indium gallium oxide (amorphous, 1 In per 2 Ga), O atom (bonded to 2 In and 2 Ga at 1.87 to 2.36 Å), defect-free, quenched sample 6
functional: LAK on r²SCAN geometries
remark: such values missed their lab check; a learned potential made the glass
¹⁷O quadrupolar coupling constant C_Q: -2.51 MHz

bond cleavage in SiH3CH3* to yield CH3* and SiH3* on the Si-terminated HfSi(210) slab (bulk cell with b < c < a)
functional: optB88-vdW//rev-vdW-DF2
remark: not checked against measurements
Δ_rE for separately adsorbed species: 0.60 eV

ordered In0.25Al0.75As (space group P-43m), Co_In center, an ordered alloy, with the pure elements as reservoirs
functional: r²SCAN with HSE06 band edges
remark: not checked against measurements
formation energy with the Fermi level at midgap: 1.34 eV
lowest-formation-energy charge state at midgap: -1 e

gallium zinc oxide (amorphous, 5 Ga per 1 Zn), O atom (bonded to 3 Ga; 2.79 Å from the defect) at an O vacancy (charge +2; the missing O was bonded to 3 Ga; nearest metals Ga at 1.8 Å, Ga at 2.0 Å, Ga at 2.4 Å, Ga at 3.2 Å and Ga at 3.2 Å)
functional: r2SCAN
remark: not checked against measurements; a learned potential made the glass; without the cell's charged background, about 0.2 eV higher per unit of positive charge; with the core hole its sign may differ
initial-state O 1s binding energy relative to the average for oxygen in the defect-free film: 0.56 eV
ΔE_B(O 1s, initial state) with respect to the same site in the defect-free cell: 0.17 eV

amorphous SiO2 with an OH coverage of 4.1 nm⁻², etch step (*O)3Si(OH) + HF(g) → (*O)2SiF(OH) + *OH (HF breaking the Si-O back bond, with a neighbouring group of the surface as the proton's relay), at a site where one Si atom starts bonded to O at 1.60, O at 1.63, O at 1.64, O at 1.64 Å, 1.45 nm² cell
functional: HSE06-D3(BJ)//r²SCAN+rVV10
remark: not checked against measurements; one patch of a glass that a learned potential made; one site of one small amorphous model; the surface is metastable, as it has a lower form
reaction energy ΔE_r from the isolated reactants to the product: 0.25 eV
lowest reaction energy found among the sites, separated reactants to product: -1.56 eV

sapphire (aluminum oxide), Zn_Al–N_O center, charge +1, spin 1/2, about C1 symmetry, nucleus: O with 3 Al at 1.83 to 1.94 Å and 1 Zn at 2.01 Å, 2.99 Å from the atom with the most spin
functional: HSE06
remark: this charge is never the stable one
isotropic ¹⁷O HFCC: -8.57 MHz
anisotropic part b of the ¹⁷O hyperfine interaction (A∥ = a_iso + 2b): -4.69 MHz
eQV_zz/h at the ¹⁷O nucleus: 1.97 MHz
EFG asymmetry (V_xx − V_yy)/V_zz: 0.62
∫(ρ↑ − ρ↓) dV over the atom's Voronoi cell: 0.025 electrons
site-projected net spin of s character (PAW sphere): 0.001 electrons

Ag (elemental silver) (space group Fm-3m), Sc diffusing by the vacancy mechanism, on Ag's site, paired with a vacancy of Ag
functional: optB86b-vdW on r²SCAN geometries
remark: not checked against measurements
barrier to long-range 3D migration: 0.64 eV
energy of the highest solute–vacancy exchange transition state above the lowest-energy solute–vacancy pair: 0.64 eV
solute–vacancy binding enthalpy at 0 K (positive when the pair is bound): -0.01 eV

Si0.5Ge0.5(100)-(2×1), with one Cl on each dimer atom, surface Si atom (bonded to Cl and Si, and to 2 O of the adsorbate; 1.6 Å below the adsorbate-free surface's top heavy atom) beside reacted RuO4 (split into O2Ru (on Ge and Si), O (on Ge and Si) and O (on Si)), coverage 0.82 per nm²
functional: HSE06 ΔSCF on r²SCAN+rVV10 geometries
remark: its lab check passed, but had no case like this; one random arrangement of the alloy; other products may be lower
Si 2p3/2 core ionization energy (relative to the vacuum level of the surface with no adsorbate, calibrated using one experimental peak): 107.31 eV
Si 2p3/2 chemical shift referenced to the substrate's own Si 2p3/2 line: 1.88 eV